* calcium vanadium oxide (CaV2O4) (space group No. 70): r2SCAN+U one-dimensional rms displacement of Ca atoms at 0 K 0.046 Å, one-dimensional rms displacement of V atoms at 0 K 0.039 Å, one-dimensional rms displacement of O atoms at 0 K 0.054 Å
* Nb3AsTe3 (space group No. 176): r²SCAN one-dimensional rms displacement of Nb atoms at 0 K 0.036 Å, one-dimensional rms displacement of As atoms at 0 K 0.036 Å, one-dimensional rms displacement of Te atoms at 0 K 0.035 Å
* indium aluminum selenide (InAlSe2) (space group No. 140): r2SCAN+rVV10 one-dimensional rms displacement of In atoms at 0 K 0.048 Å, one-dimensional rms displacement of Al atoms at 0 K 0.053 Å, one-dimensional rms displacement of Se atoms at 0 K 0.045 Å
* SrAgTeF (space group No. 129): r²SCAN one-dimensional rms displacement of Ag atoms at 0 K 0.052 Å, one-dimensional rms displacement of Sr atoms at 0 K 0.044 Å, one-dimensional rms displacement of Te atoms at 0 K 0.040 Å, one-dimensional rms displacement of F atoms at 0 K 0.065 Å
* barium tin oxide (Ba2Sn3O8) (space group No. 12): r²SCAN one-dimensional rms displacement of Ba atoms at 0 K 0.036 Å, one-dimensional rms displacement of Sn atoms at 0 K 0.032 Å, one-dimensional rms displacement of O atoms at 0 K 0.057 Å
* barium lanthanum rhodium oxide (Ba3LaRhO6) (space group No. 167): r²SCAN one-dimensional rms displacement of Ba atoms at 0 K 0.036 Å, one-dimensional rms displacement of La atoms at 0 K 0.032 Å, one-dimensional rms displacement of Rh atoms at 0 K 0.031 Å, one-dimensional rms displacement of O atoms at 0 K 0.060 Å
* LiB(OH)4 (space group No. 61): r²SCAN one-dimensional rms displacement of Li atoms at 0 K 0.083 Å, one-dimensional rms displacement of H atoms at 0 K 0.129 Å, one-dimensional rms displacement of B atoms at 0 K 0.057 Å, one-dimensional rms displacement of O atoms at 0 K 0.064 Å
* monoclinic LuNiO3: r2SCAN+U one-dimensional rms displacement of Lu atoms at 0 K 0.030 Å, one-dimensional rms displacement of Ni atoms at 0 K 0.034 Å, one-dimensional rms displacement of O atoms at 0 K 0.053 Å